First-principles data

Task: estimate the PBE0 result for Sn-site vanadium in magnesium tin nitride (MgSnN2) in Pna2_1 (1 in every 8 substituted).
Answer: theoretical occupied-unoccupied gap 1.930 eV, total magnetization of the cell 1 μ_B and largest atomic spin magnetic moment 0.828 μ_B

Task: estimate the AM05 result for N substituting for S in Hg3STe2 in I-4m2 (1 in 5).
Answer: theoretical occupied-unoccupied gap 0.000 eV

Q: What does hybrid DFT (HSE06) give for neutral H in an interstitial position in CaMgSb2 in Pmmn (32-atom supercell)?
A: The theoretical occupied-unoccupied gap is 0.000 eV.

Q: What does rev-vdW-DF2 give for S-site As (next to 3 Sn) in ZrSn3S4Se4 in C2/m (dopant: As, 12.5%)?
A: The theoretical occupied-unoccupied gap is 0.000 eV.

Q: What does TM give for As-site Sn in NaNiAsO4 in R-3 (1 in every 6 substituted)?
A: The theoretical occupied-unoccupied gap is 0.383 eV.

Task: estimate the vdW-DF3-opt1 result for In5AlAs6 in R3.
Answer: theoretical occupied-unoccupied gap 0.000 eV

Task: estimate the DFT-LDA result for O-site F in SrRu2O6 in P-31m (1 in every 18 substituted).
Answer: theoretical occupied-unoccupied gap 0.000 eV

Task: estimate the r2SCANh result for Ga-site Al (site 3 of 5) in In3Ga5TeSe7 in P3m1 (1 in every 15 substituted).
Answer: theoretical occupied-unoccupied gap 0.558 eV

Q: What does MS0 give for neutral Hg on the Se site (site 4 of 5) in Hg3Zn2Se5 in Cm (30-atom supercell)?
A: The theoretical occupied-unoccupied gap is 0.080 eV.

Task: estimate the DSH result for MgAuF5 in P-1.
Answer: theoretical occupied-unoccupied gap 8.086 eV

Task: estimate the evGW0@r2SCAN result for Tl-site Pb in Rb2NaTlF6 in Fm-3m (1 in every 4 substituted).
Answer: theoretical occupied-unoccupied gap 3.576 eV

Q: What does WC give for Bi substituting for Cd in Cu2CdSiSe4 in Pmn21 (1 in 4)?
A: The theoretical occupied-unoccupied gap is 0.000 eV.